formula  case  functional  remark  result
bare (0001) face of beta-Si₃N₄  surface Si atom (bonded to 3 N, and to N of the adsorbate; 0.2 Å below the adsorbate-free surface's top heavy atom; Si-N 1.63 to 1.79 Å, Si-adsorbate N 1.85 Å) beside intact adsorbed Sn(NMe2)4, coverage 0.67 per nm²  PBEsol ΔSCF on r²SCAN+rVV10 geometries  its lab check passed, but had no case like this; the surface is metastable, as it has a lower form  Si 2p3/2 core ionization energy (relative to the vacuum level of the surface with no adsorbate, calibrated using one experimental peak) 106.80 eV; ΔEB(Si 2p3/2) relative to the substrate line 0.07 eV
single Pb_ad on clean NiSi(010) (standard Pnma setting, b shorter than a and c)  -  rev-vdW-DF2  the same calculation in r2SCAN+rVV10 missed its lab check on barriers; probably depends on the cell's size; the thin slab distorts; the surface is metastable, as it has a lower form  Ea for hopping along the second-fastest diffusion direction 0.580 eV